DFT results

According to RPBE on rescaled PBEsol geometries, the A-type step on the (111) surface of CoSi2 (cubic fluorite, unreconstructed, terrace termination: full Si-Co-Si layer, step height: one layer, vicinal plane: (335), terrace width: 11.9 Å, edge: lowest in PBEsol energy at midpoint μ, least coordinated edge atom: Si (CN 5), Si excess over bulk and terraces: 1 per period) (remark: the same calculation in r2SCAN+rVV10 missed its lab check) has a step formation energy per period at chemical potentials midway between the elemental limits of 807 meV, a formation energy per unit length of step edge (chemical potentials centered between the pure-element bounds) of 211.8 meV/Å, a step formation energy per period in the Co-rich limit (μ_Co of pure Co) of 1125 meV and a step formation energy per period in the Si-rich limit (μ_Si of pure Si) of 489 meV.